Computed values

Q: What does DFT (LDA) give for a bilayer of α-In2Se3-type Ga2S3 (fourfold side down) on α-In2Se3-type Ga2S3 (fourfold side up) sliding from AcBbA BaAcB to AcBbA CbBaC stacking (sites lettered from the bottom, anions in capitals) (remark: not checked against measurements; a change to the β form may be easier than sliding)?
A: The sliding barrier (out of AcBbA CbBaC stacking) is 13.83 meV per unit cell, the sliding barrier per area (out of AcBbA CbBaC stacking) is 1.264 meV/Å² and the sliding barrier (out of AcBbA BaAcB stacking) is 13.75 meV per unit cell.

Task: estimate the transition-state theory on PBE0-D3(BJ) result for the gas-phase reaction TaCl4(NHEt) → TaHCl4 + HN=CHMe (remark: not checked against measurements; the saddle lies below the separated products).
Answer: lg(k∞/s⁻¹) at T = 200 °C -4.8, lg(k∞/s⁻¹) at T = 300 °C -1.7 and lg(k∞/s⁻¹) at T = 400 °C 0.5

Q: What does PBE0-D3(BJ)/SMD//B3LYP-D4 with 12 explicit outer waters give for [Ru(C2H7O7P2)(H2O)5]²⁺ = [Ru(C2H6O7P2)(H2O)4]⁺ + H2O + H⁺ (aqueous) (ligand, in any protonation state: 1-hydroxyethane-1,1-diphosphonate) (remark: the same calculation in ωB97M-V/SMD missed its lab check; the method's mean absolute error on like measurements is 2.2 log units)?
A: The acid ionization constant (pK_a) at 25 °C is -2.4.

Q: What does HSE06 on r²SCAN geometries give for an O atom (bonded to 3 Ga; 3.39 Å from the defect) (the lower in coupling of 2 such) at an O vacancy (charge 0; the missing O was bonded to 3 Ga; nearest metals Ga at 1.7 Å, Ga at 1.9 Å, Ga at 3.1 Å, Ga at 3.2 Å and Ga at 3.7 Å) in a-Ga2O3 (remark: such values missed their lab check; a learned potential made the glass; includes a lasting rearrangement of the glass)?
A: The C_Q (e²qQ/h) of ¹⁷O is 5.07 MHz.

Task: estimate the HSE06 + transition-state theory with r²SCAN prefactors result for interstitial molecular H2 in amorphous InGaZnO4 quenched at 3 K/ps (mean of void-adjacent sites) (remark: a learned potential made the glass; not checked against measurements).
Answer: log10 of the lowest-barrier reaction rate (per second) from H2 to metal-bound H and hydroxyl at 100 °C in charge state 0 4.8, log10 of the lowest-barrier reaction rate (per second) from H2 to metal-bound H and hydroxyl at 250 °C in charge state 0 6.9 and log10 of the lowest-barrier reaction rate (per second) from H2 to metal-bound H and hydroxyl at 400 °C in charge state 0 8.1

Q: What does PBEsol on HSE06 geometries give for As_N–V_Ga in gallium nitride GaN (charge -2, spin 1/2, about Cs symmetry, nucleus: Ga with 3 N at 1.94 to 1.97 Å and 1 As at 2.37 Å, 2.37 Å from the atom with the most spin) (remark: the isotropic part lacks core polarization)?
A: The ⁶⁹Ga isotropic hyperfine coupling is 93.4 MHz and the ⁶⁹Ga anisotropic hyperfine parameter b (A∥ = a + 2b) is 9.55 MHz.

Task: estimate the r²SCAN+rVV10 result for a freestanding (112)-oriented tetragonal Hf0.5Zr0.5O2 (P42/nmc) thin film with a thickness of 8 cation layers (hkl for a 3.6 × 3.6 × 5.2 Å cell, Hf/Zr planes alternating, 1 × (O → 2 Cl) per face per 37 Å²) (remark: not checked against measurements; the film left that phase as it relaxed, and what it became depends on the search).
Answer: surface excess stress per side of the slab, parallel to the 5.06 Å cell axis (negative if compressive) -1.84 N/m, half the slab's total excess 2D stress perpendicular to the 5.06 Å lattice vector (tensile positive) -0.63 N/m and absolute off-diagonal in-plane component of the excess stress tensor per face, with one axis along the 5.06 Å cell edge 0.02 N/m

Q: What does hybrid DFT (HSE06) give for N_O in amorphous Ga-Zn oxide (Ga:Zn = 1:1) (O site with Ga–O = 1.83 Å and Zn–O = 1.97, 2.07, 2.31 Å before defect formation, E_F = E_CBM, chemical potentials from ½N2 and ½O2) (remark: a learned potential made the glass; not checked against measurements, and a related check on crystals missed; a single hole may be bound too weakly; one site in one model)?
A: The defect formation energy E^f[X^q] for q = 0 is 4.74 eV.